First-principles data

crystal & symmetry & system & functional & lattice parameter a [Å] & unit-cell edge length b [Å] & lattice parameter c [Å] & mean dopant–neighbour distance over the 2 closest atoms [Å] & relative change in volume per atom [%] \\
\hline
BaZnOS & Cmcm & In substituting for Zn, 12.5% In & DFT (r2SCAN) & 4.055 & 12.85 & 6.132 & 2.136 & 2.247 \\